According to HSE, the Sb<sub>Ca</sub> defect in CaCu<sub>3</sub>O<sub>4</sub> [Cmmm, No. 65] (1-in-4 replacement) (remark: doubtful: it includes the strain energy of another functional's geometry) has a substitution energy of 5.86 eV.

According to r²SCAN, the Ti<sub>Ta</sub> defect (12-fold site) in Ta<sub>3</sub>B<sub>2</sub> [P4/mbm, No. 127] (1-in-18 replacement) has a substitution energy of -0.07 eV.

According to HSE, the Hg<sub>Ga</sub> defect (next to 1 As and 3 P) in Ga<sub>3</sub>P<sub>2</sub>As [P6<sub>3</sub>mc, No. 186] (1-in-24 replacement) (remark: doubtful: it includes the strain energy of another functional's geometry) has a substitution energy of 2.14 eV.

At the r2SCAN+rVV10 level, Ta substituting for Cr in Cr3Ir [Pm-3n] (1 in 24) shows a substitution energy of -0.48 eV.

At the HSE level, phosphorus at the selenium position in ordered PbS0.25Se0.25Te0.5 [R-3m] (sublattice concentration 1/4) shows a substitution energy of 2.11 eV.

At the r²SCAN level, the Si<sub>As</sub> defect in HfRhAs [Pnma, No. 62] (1-in-8 replacement) shows a substitution energy of -0.35 eV.

According to r²SCAN, In substituting for Tl in Tl2ZrF6 [P-3m1] (1 in 6) has a substitution energy of 0.50 eV.

According to r2SCAN+SOC, Br substituting for Te (4-fold site) in Sc3Te4 [Pbam] (1 in 16) (remark: doubtful: it includes the strain energy of another functional's geometry) has a substitution energy of -0.27 eV.

According to optB88-vdW, the La<sub>Ta</sub> defect in A15 Ta<sub>3</sub>Sn (1-in-24 replacement) (remark: doubtful: it includes the strain energy of another functional's geometry) has a substitution energy of 2.08 eV.

According to r²SCAN, Sn substituting for Ge in Ti2Ge [I4/mmm] (1 in 10) has a substitution energy of 1.13 eV.

According to r2SCAN+SOC, the Ge<sub>Ga</sub> defect (4-fold site) in Sr<sub>2</sub>Pt<sub>4</sub>Ga<sub>3</sub>Si [C222, No. 21] (1-in-9 replacement) (remark: doubtful: it includes the strain energy of another functional's geometry) has a substitution energy of 0.27 eV.

According to r2SCAN+rVV10, the Zn<sub>Ge</sub> defect in NbGe<sub>2</sub> [P3<sub>2</sub>12, No. 153] (1-in-18 replacement) has a substitution energy of 0.22 eV.

At the SevenNet-l3i5 (machine-learned potential) level, Cr substituting for Zn in Cu2ZnGeTe4 [I-42m] (1 in 4) shows a substitution energy of 0.93 eV.

According to HSE, the Co<sub>Ir</sub> defect in SrCaIr<sub>2</sub>Si<sub>2</sub> [P4mm, No. 99] (1-in-8 replacement) has a substitution energy of 1.55 eV.

At the PET-OMat-S (machine-learned potential) level, the Be<sub>Mg</sub> defect in MgO<sub>2</sub> [Pa-3, No. 205] (1-in-16 replacement) shows a substitution energy of 1.48 eV.

According to N12, Ni substituting for Pd in Nb6VPd [I4/mmm] (1 in 4) (remark: doubtful: it includes the strain energy of another functional's geometry) has a substitution energy of 0.40 eV.

At the PET-OMat-S (machine-learned potential) level, the Cd<sub>Al</sub> defect in LaNiAl [P2<sub>1</sub>/c, No. 14] (1-in-8 replacement) shows a substitution energy of 0.76 eV.

At the r²SCAN level, Zn substituting for Ga in MgPd2Ga [P4/mmm] (1 in 8) shows a substitution energy of 0.11 eV.

At the rev-vdW-DF2 level, the Ga<sub>Ni</sub> defect in NiSi [Pmmn, No. 59] (1-in-16 replacement) (remark: doubtful: it includes the strain energy of another functional's geometry) shows a substitution energy of 2.94 eV.

According to MACE-MPA-0 (machine-learned potential), Li substituting for Pt in Pt2Si [I4/mmm] (1 in 32) (remark: doubtful) has a substitution energy of 0.46 eV.

According to PET-OMat-S (machine-learned potential), the Li<sub>Ga</sub> defect in rock-salt GaN [Fm-3m, No. 225] (1-in-27 replacement) has a substitution energy of 0.11 eV.

According to HSE, the Co<sub>Rh</sub> defect in Y<sub>2</sub>Ir<sub>3</sub>Rh [R-3m, No. 166] (1-in-4 replacement) (remark: doubtful: it includes the strain energy of another functional's geometry) has a substitution energy of 1.62 eV.

According to BEEF-vdW, Bi substituting for Sr in tetragonal SrTiO3 [I4/mcm] (1 in 8) has a substitution energy of 5.55 eV.

At the r2SCAN+SOC level, the Bi<sub>Sn</sub> defect (site 3 of 3) in Ni<sub>5</sub>Sn<sub>7</sub> [I4mm, No. 107] (1-in-21 replacement) (remark: doubtful: it includes the strain energy of another functional's geometry) shows a substitution energy of 0.99 eV.